First-principles data

Ag2CuSc2 (I4/mmm) was studied in PET-OMat-S (machine-learned potential), where its atomic volume equals 18.4 A^3/atom.

Within r²SCAN, Fr2AsOCl4F (I4mm) is found to have an atomic volume of 29.6 A^3/atom.

Within GGA-PBEsol, BaS3 (barium trisulfide) (Aea2) (-1.2% uniaxial strain along [010]) (remark: doubtful) is found to have a mean clamped-ion dielectric constant of 5.422 and a n∞ (orientational average) of 2.329.

Within HSE, GaBNP (Pmc21) is found to have an enthalpy of formation of -0.33 eV/atom.

Within GGA-PBEsol, In3Ga2As2Bi3 (R3m) is found to have an atomic volume of 31.4 A^3/atom.

ordered Mg0.4Zn0.6S0.8Te0.2 (R3m) was studied in HSE, where its enthalpy of formation equals -1.03 eV/atom.

CrSe2 (chromium diselenide) (R-3m) was studied in rVV10, where its lowest Γ-point phonon frequency excluding acoustic modes (imaginary reported as negative) equals 132.3 cm-1.

Within HSEsol, PtRh7 (Fm-3m) is found to have a theoretical Eg of 0.00 eV.

Ag2HgO4 (I41/a) was studied in r²SCAN, where its lowest Γ-point phonon frequency excluding acoustic modes (imaginary reported as negative) equals 72.45 cm-1, its average lattice thermal conductivity at 300 K equals 3.626 W/mK, its κph(300 K) perpendicular to the c axis equals 3.392 W/mK, its κL along the c axis at 300 K equals 4.093 W/mK and its directionally averaged lattice thermal conductivity at 300 K without isotope scattering equals 3.638 W/mK.

ordered Mg0.75Hg0.25S0.5Te0.5 (P3m1) was studied in HSE, where its atomic volume equals 28.4 A^3/atom.

Hg3TeS2 (C2) was studied in HSE, where its theoretical Eg equals 2.20 eV.

CrPt2Ni2 (C2/m) (on the lattice of WPt2Ni2) was studied in GGA-PBEsol, where its theoretical Eg equals 0.00 eV.

WTa2CO2 (Amm2) was studied in GGA-PBEsol (remark: without LO-TO splitting), where its highest-frequency Γ mode without LO–TO splitting equals 603 cm-1.

Within PET-OMat-S (machine-learned potential), Pb3Hg5S6Se2 (P3m1) (on the lattice of Cd3Hg5S6Se2) (remark: without LO-TO splitting) is found to have a highest-frequency Γ mode without LO–TO splitting of 286 cm-1.

AgNiSb2 (P-3m1) was studied in HSE, where its theoretical Eg equals 0.00 eV.

Zr4Ti2O3 (C2/m) was studied in LDA, where its enthalpy of formation equals -2.10 eV/atom.

Nb3Ru (Fm-3m) (at 5 GPa) was studied in r²SCAN (remark: without LO-TO splitting), where its highest-frequency Γ mode without LO–TO splitting equals 239 cm-1.

Within r²SCAN+rVV10, ordered Sn0.1Ge0.3Si0.6 (Imm2) is found to have an enthalpy of formation of 0.05 eV/atom.

Within MACE-MPA-0 (machine-learned potential), Hf3TiN4 (P4/mmm) is found to have an enthalpy of formation of -1.80 eV/atom.

Within GGA-PBEsol, InHf2N (R3m) (remark: without LO-TO splitting) is found to have a highest-frequency Γ mode without LO–TO splitting of 534 cm-1.

K2Li4LaAcAs4 (C2/m) (+1% biaxial strain in the (001) plane) was studied in r²SCAN, where its lowest Γ-point phonon frequency excluding acoustic modes (imaginary reported as negative) equals 67.70 cm-1, its mean clamped-ion dielectric constant equals 7.692 and its n∞ (orientational average) equals 2.773.

Within PET-OMat-S+D3(BJ) (machine-learned potential), chalcostibite copper antimony disulfide (+2.4% biaxial strain in the (100) plane, other dimensions held) is found to have an E_strain of 10.22 meV per atom and an average of the two in-plane principal stresses (tension taken as positive) of 3.137 GPa.

Within GGA-PBEsol, Cs3PS4 (I-43m) is found to have a hole conductivity effective mass (directional harmonic mean) of 2.108 m_e.

ZnTiF6 (zinc hexafluorotitanate) (Fm-3m) was studied in MS0 (remark: doubtful), where its hole conductivity effective mass (directional harmonic mean) equals 1.241 m_e.